anatase titanium dioxide [#141], Ti-site Cr, M_tot = 1 μ_B at q = +3, M_tot = 2 μ_B at q = +2 | hybrid DFT (HSE06) (remark: the same atoms are lower as another defect; the spin is unsure; the carrier changes its orbital on the way; from an extrapolated curve; such barriers missed their lab check, and real ones can be far lower) | classical barrier for electron capture at charge state +3 (configuration-coordinate diagram): 1.01 eV
Zn4SeS3 [P-43m], Be on Zn's site, an ordered alloy, in the growth that favours it most, with chemical potentials relative to the elements of -0.47 eV for Be and 0 eV for Zn | r2SCAN with HSE06 band edges (remark: not checked against measurements) | defect formation energy at the valence band maximum (q = +2): 1.13 eV | defect formation energy at the valence band maximum (q = 0): 0.27 eV | ΔH_f (E_F = E_VBM + E_g/2): 0.27 eV
one Br atom on free-standing pristine monolayer 1H-MoS2 | transition-state theory on r2SCAN+rVV10 (remark: not checked against measurements; bonds of the sheet break open; new bonds form within the sheet; the top may be in a higher spin state; the atom probably desorbs more easily than it passes; rough, by a factor of ten or more; no tunnelling) | log_10[k(25 °C)/s⁻¹] for crossing the sheet-penetration barrier from the site where it lands: -137.6 | log10 ν₀ for crossing through the sheet from the landing site, 25 °C (ν₀ in s⁻¹): 11.1 | log_10[k(400 °C)/s⁻¹] for crossing the sheet-penetration barrier from the site where it lands: -54.7 | log10 ν₀ for crossing through the sheet from the landing site, 400 °C (ν₀ in s⁻¹): 11.1
gaseous Hf(OEt), name: ethoxohafnium | binary-encounter-Bethe (BEB) theory on Hartree-Fock orbitals with an ωB97M-V threshold (remark: not checked against measurements; its ionization threshold is unsure) | ionization rate constant K_iz for Maxwellian electrons at T_e = 2 eV: 3.1e-15 m³/s | ionization rate constant K_iz for Maxwellian electrons at T_e = 3 eV: 1.2e-14 m³/s
am-Ga2O3, Ga atom (bonded to 5 O; 3.10 Å from the defect) at interstitial H (charge -1; as a hydroxyl; nearest metals Ga at 2.3 Å, Ga at 2.5 Å, Ga at 2.7 Å, Ga at 2.8 Å and Ga at 3.0 Å) | LAK on r2SCAN geometries (remark: such values missed their lab check; a learned potential made the glass; metals trap two of the electrons; includes a lasting rearrangement of the glass) | C_Q(⁷¹Ga): -12.0 MHz
tantalum diboride (TaB2) [#191], B-site Ga | optB86b-vdW on r2SCAN geometries (remark: not checked against measurements) | defect formation energy of dissolved Ga, chemical potentials fixed by bulk Ga and bulk B: 3.89 eV
wurtzite gallium nitride [#186], Fe at an interstitial site, charge state +3, 5 unpaired electrons, free-carrier scattering neglected, defect concentration 1 × 10²⁰ cm⁻³ | r2SCAN + T-matrix and Boltzmann transport (remark: this method missed its lab check on dopants that give free carriers; the defect's scattering is probably a little low; leaves out scattering by the defect's spin or reorientation) | lattice thermal conductivity perpendicular to the c axis at 300 K: 101 W m⁻¹ K⁻¹ | c-axis lattice thermal conductivity κ_L at 300 K: 91.7 W m⁻¹ K⁻¹
aqueous-phase ligand exchange between [Zr(OH)4(H2O)2] and C3H7NO2 yielding [Zr(C3H7NO2)(OH)4(H2O)] + H2O, ligand, in any protonation state: β-alaninate | PBE0-D3(BJ)/SMD//B3LYP-D4 with 12 explicit outer waters (remark: not checked against measurements, and ωB97M-V/SMD's mean absolute error on binding constants is 2.5 log units) | log10(K_eq) at T = 25 °C: 4.6
reaction [Co(H2O)6]³⁺ + C3H4N2 ⇌ [Co(C3H4N2)(H2O)5]³⁺ + H2O in aqueous solution, ligand, in any protonation state: imidazole | r2SCAN-D4/SMD//B3LYP-D4 with no outer waters (remark: the same calculation in ωB97M-V/SMD missed its lab check; the method's mean absolute error on like measurements is 10.1 log units; a species may have a lower form) | log10 of the association constant at 25 °C: 10.5
thermal ALD of CuAl on Al/Cu-terminated η2-CuAl(001) (axes b < c < a) from Cu(hfac)(vtms), then AlCl3, then H2, doses: 10 Pa for 2 s then 100 Pa for 10 s then 100 Pa for 10 s, with 5 s purges, hfac: hexafluoroacetylacetonate, vtms: vinyltrimethylsilane, SiC5H12 | a mean-field microkinetic model on RPBE//rev-vdW-DF2 (worse than guessing on published processes) (remark: this model missed its lab check; the precursor already loosens a ligand as it lands; the model has no sink for the precursor's carbon, so any that stays limits growth; saturation is unsure, as dense layers rebuild the surface; no growth of CuAl, with solid C favoured; that may be false, as this functional puts deposition too far uphill; not yet steady) | net Al atom uptake per ALD cycle at 200 °C: -0.019 atoms/nm² | net Cu atom uptake per ALD cycle at 200 °C: -0.019 atoms/nm² | net Al atom uptake per ALD cycle at 300 °C: 0.00 atoms/nm² | net Cu atom uptake per ALD cycle at 300 °C: 0.00 atoms/nm²
the aqueous cleavage of the Si-N bond of Si(NH2)(OH)2-NHSiH3 (a cluster model of silicon nitride) by H3PO4 with H3O⁺, 3 further explicit waters, etchant at 1 mol/L, its parts already together, associative path | LC-ωPBE-D3(BJ)/SMD//B3LYP-D4 (remark: this method missed its lab check; probably overstates the barrier, as another protonated group would leave first; ωB97M-V's Si-N barriers are far below those from measured etch rates) | activation free energy at 25 °C (largest rise from the reactants or any earlier minimum): 20.9 kJ/mol | log10 of the Eyring rate constant per bond (s⁻¹) at 25 °C and 1 M preassociated etchant: 9.1
hydroxylated m-HfO2(-111) (terminal OH: 2.3 per nm², bridging OH: 2.3 per nm²), ordered monolayer of the silanetriol C8H20O3Si (O-H* + R-Si(OH)3 → O-Si(OH)2R* + H2O, R = octyl), 4.58 × 10¹⁴ molecules/cm², 2 per cell | rev-vdW-DF2 (remark: the silanes aren't cross-linked) | number of gauche dihedrals in the tail chains: 0 per cell | mean number of adsorbate–substrate bonds: 2 per molecule | avg. bond length, adsorbate Si to substrate O: 1.65 Å | avg. bond length, adsorbate O to substrate Hf: 2.30 Å